First-principles data

## W at the (10-13)[1-210] symmetric tilt boundary in hexagonal close-packed Ru, dopant on Ru site, 4.5 dopant atoms/nm²
PBEsol + Landauer transport results
remark: the same calculation in r2SCAN missed its lab check on pure metals' clean boundaries; may not be converged
solute contribution to the specific grain boundary resistance: 0.090 fΩ m²
resistance–area product (RA): 0.410 fΩ m²
mean probability of electron backscattering at the interface: 41.7 %
area-normalised Landauer conductance, G/A: 1.018 ×10¹⁵ S/m²

## a-In-Ga-O (cation ratio In:Ga = 1:1), H atom (neighbours Ga at 1.61 Å (which has 3 O), In at 2.32 Å (5 O), In at 2.34 Å (4 O); nearest O at 2.71 and 2.82 Å) at an O vacancy holding two H (charge 0; as two H on metals; the missing O was bonded to 2 In and 1 Ga; nearest metals Ga at 1.9 Å, In at 2.1 Å, In at 2.2 Å, Ga at 3.6 Å and In at 3.7 Å)
HSE06 on r²SCAN geometries results
remark: such values missed their lab check, which had only other elements; a learned potential made the glass
²H quadrupole coupling constant C_Q: 0.073 MHz
EFG asymmetry parameter η: 0.23

## first intermediate on the Si–N cleavage pathway for OH⁻ attack on the SiN_x model cluster Si(NH<sub>2</sub>)(OH)<sub>2</sub>-N(SiH<sub>3</sub>)<sub>2</sub> in water, 3 further explicit waters, etchant at 1 mol/L, associative path; at this point: adduct
ωB97M-V/SMD//B3LYP-D4 results
Wiberg bond order between the central Si and the leaving N: 0.66
IAO partial charge of the central Si: 1.78 e
IAO charge on the leaving N: -1.32 e

## the reaction MoH2Cp2* + O* → MoH2(cyclo[CCHCHCHCH])(Cp)* + OH* on Mo(321)
r²SCAN+rVV10//rev-vdW-DF2 results
remark: the same calculation in rev-vdW-DF2 missed its lab check; a much lower path may exist
activation energy relative to the separately adsorbed reactants: 2.38 eV

## gas-phase reaction Si(CH3)3(OCH3) + Si(OCH3)(OSiH3)3 → Si(CH3)3(OSi(OSiH3)3) + CH3OCH3, second reactant: a molecular model of a methoxy group; surface modeled: silica
PBE0-D3(BJ)//ωB97X-D3(BJ) results
remark: not checked against measurements
molar reaction enthalpy Δ<sub>r</sub>H at T = 298 K: -44.5 kJ mol⁻¹

## diamond cubic silicon, interstitial Tc, charge 0, spin 1/2, about D2d symmetry, nucleus: Si with 4 Si at 2.33 to 2.39 Å and 1 Tc at 2.45 Å, 2.45 Å from the atom with the most spin, mean of 4 alike
DD-PBE0 on HSE06 geometries results
remark: sensitive to the k-mesh
Voronoi spin population of the atom: 0.070 electrons

## alpha-quartz silica [P3<sub>2</sub>21], complex formed by a substitutional Sn impurity at the Si site and an O monovacancy, defect charge of 0
r²SCAN results
remark: such values missed their lab check; the frozen core may make Si's shifts 10 to 20% too large
defect-induced change in the 2p binding energy of one silicon atom 2.1 Å from the center of the defect (initial-state model, relative to the perfect crystal): 0.58 eV
defect-induced change in the 2p binding energy of one silicon atom 3.4 Å from the center of the defect (initial-state model, relative to the perfect crystal): -0.37 eV
Si 2p binding energy shift from the defect-free crystal in the initial-state approximation, for one atom 3.7 Å from the defect centre (lower value of 2 site types at this distance): -0.49 eV
initial-state Si 2p core-level binding energy shift relative to the pristine crystal for an atom 3.7 Å from the defect center (higher value of 2 inequivalent site types at that distance): -0.34 eV

## non-crystalline TiO<sub>2</sub> with 4.1 surface OH groups per square nanometer, reaction Ru(tmm)(CO)3 → Ru(tmm)(CO)2* + CO (Ru(tmm)(CO)3 = tricarbonyl(trimethylenemethane)ruthenium) at a full inhibitor layer of butylphosphonic acid (bound by BuPO3H2 + OH* → PC4H10O3* + H2O; 3.4 per nm²), less one molecule per cell,, 1.46 nm² periodic slab, gas held at 10 Pa
transition-state theory on rev-vdW-DF2//r²SCAN+rVV10 results
remark: not checked against measurements; a lower path may exist; no saddle was found; one patch of a glass that a learned potential made; the products lie above the transition state; the reference layer relaxed to a lower form; with estimated vibrations
base-10 logarithm of the per-site net rate in s⁻¹ at 150 °C, assuming no competing reactions: -26.3
base-10 logarithm of the per-site net rate in s⁻¹ at 250 °C, assuming no competing reactions: -21.4
base-10 logarithm of the per-site net rate in s⁻¹ at 350 °C, assuming no competing reactions: -18.0

## β-Si<sub>3</sub>N<sub>4</sub>(0001) bearing 6.0 NH<sub>2</sub> groups and 6.0 NH groups per nm², reaction N-H* + BCl3 → N-BCl2* + HCl (first ligand exchange), in-plane supercell area 1.50 nm²
transition-state theory on ωB97M-V//r²SCAN+rVV10 results
remark: r2SCAN+rVV10 missed its lab check on barriers; the saddle may be that of another motion
log10 of the rate coefficient in s⁻¹ for crossing the barrier out of the adsorbed state at 100 °C: -0.3
log10 of the rate coefficient in s⁻¹ for crossing the barrier out of the adsorbed state at 200 °C: 2.5
log10 of the rate coefficient in s⁻¹ for crossing the barrier out of the adsorbed state at 300 °C: 4.4
log10 of the rate coefficient in s⁻¹ for crossing the barrier out of the adsorbed state at 400 °C: 5.6

## SiH2(NMe2)2 adsorbed on Ir(111), with a quarter layer of O in fcc hollows (2×2), coverage 0.98 per nm², intact
rev-vdW-DF2 results
remark: at best metastable, as a reacted form is lower in r2SCAN+rVV10
shortest H-Ir bond length between adsorbate and surface: 1.70 angstrom

## gas-phase dissociation Si(OtBu)3 → Si(OtBu)2 + OtBu
r²SCAN-D4//ωB97X-D3(BJ) results
remark: not checked against measurements
bond dissociation energy at 0 K: 3.08 eV

## monoclinic hafnium oxide, interstitial Rh, total magnetic moment 1 μB for q = 0 and 0 μB for q = -1
r²SCAN + one-dimensional multiphonon theory with HSE06 coupling results
remark: one charge is never the lowest (negative U); one vibration describes it poorly; such values missed their lab check badly, and real capture can be far faster
direct non-radiative multiphonon capture cross-section for electrons at room temperature, defect initially in charge state 0: 1.3e-15 cm²